{"compound": "Y-doped tetragonal (P42/nmc) HfO2 with Y on 12.5% of cation sites and compensating vacancies on 3.12% of O sites", "system": "lattice-matched to the polar phase's (001) plane under +2% biaxial strain, own minimum-energy orientation, cation disorder from a single Hf28Y4O62 SQS", "method": "HSE06 on r2SCAN+rVV10 geometries", "remark": "not checked against measurements; the tetragonal cell is distorted, and is tetragonal only on average", "calculated band gap (counting any defect levels) [eV]": 5.85}
{"compound": "SiMe3(NMe2) adsorbed on bare monoclinic ZrO2(001)", "system": "non-dissociative adsorption, θ = 0.93 nm⁻²", "method": "r2SCAN+rVV10", "remark": "the surface is metastable, as it has a lower form; a bond of the surface opens", "deformation energy of the surface [eV]": 0.41, "deformation energy of the adsorbate [eV]": 0.32, "interaction energy of the deformed adsorbate and surface [eV]": -2.49, "nonlocal dispersion term of the adsorption energy [eV]": -0.55}
{"compound": "interstitial H atom near the interface of HfO2 with GaN(0001)", "system": "2.5 Å into the GaN from interface 1, the Ga face, (0001), of GaN against HfO2, bonded to 1 N at charge +1, bonded to 3 Ga at charge -1, Fermi level at the VBM of GaN, against H2 molecules", "method": "HISS", "remark": "one site in one model; not checked against measurements", "formation energy (charge +1) [eV]": -1.22, "formation energy (charge 0) [eV]": 3.12, "formation energy (charge -1) [eV]": 5.46}
{"compound": "4H-SiC", "system": "vanadium incorporated on the silicon sublattice neighboring fluorine at an interstitial site, 4H polytype, silicon k site, +1 charge state, spin-1/2, approximate point group C1", "method": "PBEsol on HSE06 geometries", "net spin on all the C atoms [electrons]": 0.09, "net spin on all the F atoms [electrons]": 0.02, "net spin on all the Si atoms [electrons]": 0.09, "net spin on all the V atoms [electrons]": 0.80}
{"compound": "SiO2 on Si(001)", "system": "Si dangling bond (backed by three Si, a centre of the Pb family) near the interface, 0.9 Å into the Si from interface 1, total charge 0, reaction: Si• + H2 → Si-H + H", "method": "RPBE + transition-state theory with a kT/h prefactor", "remark": "one path at one site in one model; the released atom ends up bonded, not free; the same calculation in HSE06 missed its lab check", "log10 of the zero-point-corrected forward rate per second (at 125 °C)": 9.5, "log10 of the zero-point-corrected forward rate per second (at 400 °C)": 11.1}
{"compound": "reaction in which HF2⁻ cleaves the Mo–N bond of MoO2(OH)-NHMoO2OH, a model fragment of an oxidised molybdenum nitride surface, in an aqueous medium", "system": "pathway other than the lowest located, new ligand first coordinates at the metal center, 3 additional waters treated explicitly, 1 molar etchant", "method": "ωB97M-V/C-PCM//B3LYP-D4", "remark": "this method missed its lab check; the metal has fewer neighbors than in many solids, so may react far more easily than its film; the metal may hold too few waters; ωB97M-V's barriers on metals are below measured ones; forms with a further bridge, which can be much lower, were left out", "Gibbs energy barrier at 25 °C (largest rise from the reactants or any minimum reached first) [kJ/mol]": 40.7}
{"compound": "Ni(Me-amd)2 adsorbed on Al-terminated NiAl(100)", "system": "Me-amd: N,N'-dimethylacetamidinate", "method": "optB88-vdW//rev-vdW-DF2", "remark": "the same calculation in rev-vdW-DF2 missed its lab check; some starts fell apart, so it may be short-lived", "adsorption energy (negative if bound) [eV]": -6.45, "formation energy (against Ni(s), CH4(g), NH3(g) and H2(g)) [eV]": 3.76}
{"compound": "short-circuited W(110)/Pca2_1-HfO2(001)/W(110) heterostructure", "system": "8 cation planes thick, bcc W strained to fit the film, abrupt single-domain model, polarization counted from cubic fluorite, with 1 O removed for each outermost cation at its top interface, polarized away from the top interface", "method": "TASK on r2SCAN+rVV10 geometries", "remark": "the same calculation in HSE06 missed its lab check", "electron barrier (interface that the polarization points away from) [eV]": 2.17, "electron barrier (interface that the polarization points toward) [eV]": 2.89, "hole barrier (interface that the polarization points away from) [eV]": 3.70, "hole barrier (interface that the polarization points toward) [eV]": 2.99}
{"compound": "the aqueous cleavage of the Si-O bond of SiF3-OSiH3 (a cluster model of SiO2) by water", "system": "no further explicit waters, etchant at 1 mol/L, associative path", "method": "ωB97M-V/C-PCM//B3LYP-D4", "remark": "this method missed its lab check; the change with temperature is unreliable", "log10 of the Eyring rate per bond in s⁻¹ (80 °C, in pure water)": -4.6, "log10 of the Eyring rate per bond in s⁻¹ (160 °C, in pure water)": -2.2}
{"compound": "amorphous ternary oxide containing indium and gallium in a mole ratio of 1 to 2", "system": "Ga atom (bonded to 4 O; 2.98 Å from the defect) at interstitial H (charge -1; as H on metal; nearest metals In at 1.7 Å, In at 2.3 Å, Ga at 3.0 Å, In at 3.1 Å and Ga at 3.1 Å)", "method": "r²SCAN", "remark": "not checked against measurements; a learned potential made the glass; usually not the lowest form at this charge; without the cell's charged background, about 0.2 eV higher per unit of positive charge; with the core hole its sign may differ", "initial-state Ga 1s binding-energy shift (relative to its element's mean in the defect-free film) [eV]": 0.59, "initial-state Ga 1s binding-energy shift (relative to the same atom without the defect) [eV]": 0.08}
{"compound": "initially clean Mo(110) surface with S at a coverage of 7.2 × 10¹⁴ cm⁻²", "system": "recoil ejection of MoS from the surface, MoS with its shared ligands kicked outward normal to the surface, its Mo bonded to 10 surface Mo and 1 surface S atoms, its S atoms making 3 bonds to surface Mo, Mo 1.72 Å under the uppermost atom, 0.84 nm², 0 K", "method": "r2SCAN+rVV10 on r2SCAN geometries", "remark": "the same calculation in r2SCAN missed its lab check on differences between elements' cohesive energies", "frozen-atom removal energy (to take neutral MoS far away with every atom frozen) [eV]": 10.83}
{"compound": "HfO2", "space_group": "Pca21", "system": "Sc on Hf's site next to Ta on Hf's site, charge +1, spin 1/2, about C1 symmetry, nucleus: Ta with 7 O at 1.89 to 2.21 Å, part of the defect, 3.48 Å from the atom with the most spin", "method": "PBEsol on HSE06 geometries", "remark": "transition-metal guests' couplings missed their lab check; the PAW potential made test molecules' isotropic parts too large; the electron may be partly the host's own; the isotropic part lacks core polarization", "isotropic ¹⁸¹Ta hyperfine coupling a [MHz]": -1.93}
{"compound": "amorphous Ta2O5 with 4.7 OH per nm²", "system": "O atom (in C4H13N2OTi; bonded to H and Ti; donating an H bond to O) of the adsorbed product of the step O-Ti(NMe2)3* + H2O → O-Ti(NMe2)2(OH)* + HNMe2 (earlier: Ti(NMe2)4 binds at O-H and loses NMe2 as HNMe2), coverage 0.79 per nm²", "method": "PBEsol ΔSCF on r2SCAN+rVV10 geometries", "remark": "not checked against measurements; one small patch, and a learned potential made the glass; the surface is metastable, as it has a lower form; the product may have lower forms", "core-level O 1s binding-energy shift (relative to O bonded to 2 H in gaseous H2O) [eV]": -4.18}
{"compound": "α-cristobalite SiO2(101) with 4.9 single silanols per nm²", "system": "O atom (in C2H6OSSb; bonded to C and Sb; accepting an H bond from O) of the adsorbed product of the step O-Sb(OEt)2* + H2S → O-Sb(OEt)(SH)* + EtOH (earlier: Sb(OEt)3 binds at O-H and loses OEt as EtOH), coverage 0.61 per nm²", "method": "r2SCAN ΔSCF on r2SCAN+rVV10 geometries", "remark": "not checked against measurements; the product may have lower forms", "initial-state part of the O 1s shift (relative to O bonded to C and Sb in gaseous Sb(OEt)3) [eV]": 1.01}
{"compound": "interstitial B at the coincidence interface of tetragonal MoSi2(110) with TiN(001)", "system": "1 solute per 1.06 nm², 6:12 surface unit cell match, twist angle 1.7°, TiN strain 2.7% and -3.8%", "method": "r²SCAN", "remark": "not checked against measurements; an idealized interface, with no sites tried inside the TiN", "free-surface segregation energy from an interstitial site in bulk MoSi2 (negative if bound) (solute on the MoSi2 fracture surface) [eV]": -1.58}
{"compound": "bixbyite Y2O3", "system": "(Al_Y + N_O) complex, charge 0, C1 symmetry, local vibrational mode: the 2nd highest of 2, mainly a stretch of O-Al", "method": "HSE06 at r2SCAN's lattice", "remark": "its lab check passed, but had no case like this; may lie within the host's longitudinal optical band", "harmonic wavenumber [cm-1]": 634}
{"compound": "gas-phase ligand exchange between NbH2Cl3 and AlH3 to form NbH3Cl2 and AlH2Cl", "method": "ωB97M-V//ωB97X-D3(BJ)", "remark": "not checked against measurements", "reaction enthalpy at 298 K [kJ/mol]": -39.9, "Gibbs energy of reaction at 100 °C and 1 bar [kJ/mol]": -42.6, "Gibbs energy of reaction at 200 °C and 1 bar [kJ/mol]": -43.7, "Gibbs energy of reaction at 300 °C and 1 bar [kJ/mol]": -44.8, "Gibbs energy of reaction at 400 °C and 1 bar [kJ/mol]": -46.0}
{"compound": "ordered Hf0.5Zr0.5O2", "space_group": "Pc, no. 7", "system": "(Sc_Hf + Si_Hf) complex, polar orthorhombic phase, Hf and Zr in alternate (001) planes, charge 0, spin 1/2, about C1 symmetry, nucleus: Hf with 7 O at 2.10 to 2.23 Å, 3.63 Å from the atom with the most spin", "method": "PBEsol on HSE06 geometries", "remark": "a lower, rearranged state exists", "net spin on the atom (in its Voronoi cell) [electrons]": 0.000}
{"compound": "orthorhombic antipolar HfO2 (space group No. 61, Pbca) containing magnesium on 6.25% of its cation sites and charge-balancing oxygen vacancies on 3.12% of its O sites", "system": "lattice-matched to the polar phase's (111) plane under +2% biaxial strain, own minimum-energy orientation, cation disorder from a single Hf30Mg2O62 SQS", "method": "r²SCAN", "remark": "not checked against measurements", "energy relative to the polar Pca21 film [meV per formula unit]": 2.9}
{"compound": "gaseous VO(OH)3", "system": "name: trihydroxooxovanadium", "method": "binary-encounter-Bethe (BEB) theory on G0W0 levels//ωB97X-D3(BJ)", "remark": "not checked against measurements", "total electron-impact ionization cross section at 12 eV [Å²]": 0.0210, "total electron-impact ionization cross section at 15 eV [Å²]": 0.871, "total electron-impact ionization cross section at 20 eV [Å²]": 3.03, "total electron-impact ionization cross section at 30 eV [Å²]": 6.30, "total electron-impact ionization cross section at 50 eV [Å²]": 9.54, "total electron-impact ionization cross section at 70 eV [Å²]": 10.7}
{"compound": "Pb2ZrTiO6", "space_group": "R3m", "system": "Gd on Pb's site, on the 3a site with 9 O neighbours at a mean 2.77 Å, with the pure elements as reservoirs", "method": "HSE06", "remark": "the guest's 4f shell is frozen; not checked against measurements", "formation energy with Fermi level in mid gap [eV]": -5.63, "most stable charge with Fermi level in mid gap [e]": 1, "formation energy with Fermi level at valence band top (charge +1) [eV]": -7.59}
{"compound": "reaction H2O* + Cl* → HCl* + OH* on Al-terminated Ni2Al3(10-11)", "method": "harmonic transition-state theory on optB88-vdW//rev-vdW-DF2", "remark": "the same calculation in rev-vdW-DF2 missed its lab check on barriers", "log10 of the backward rate constant in s⁻¹ (300 °C, per site at unit coverages)": 12.2}
{"compound": "HCOOH(ads) → HCO(ads) + OH(ads) on Ir(111) at an acac precoverage of 1.9 nm⁻²", "system": "1.61 nm² cell, acac: acetylacetonate", "method": "r2SCAN+rVV10//rev-vdW-DF2", "remark": "the same calculation in rev-vdW-DF2 missed its lab check on clean surfaces' barriers; any barrier to entering the layer is left out", "energy of the transition state relative to the gas-phase reactant [eV]": -0.73}
{"compound": "the first intermediate in the aqueous cleavage of the Ga-O bond of Ga(OH)2(H2O)-OSn(OH)3 (a cluster model of an oxide of In, Ga, Zn or Sn, such as IGZO or ITO) by oxalic acid", "system": "3 further explicit waters, etchant at 1 mol/L, a path on which the metal first binds the new group; at this point: with the bond whole and a new group other than water on the metal", "method": "ωB97M-V/SMD//B3LYP-D4", "Ga-O Wiberg bond order (bond to the leaving group)": 0.44}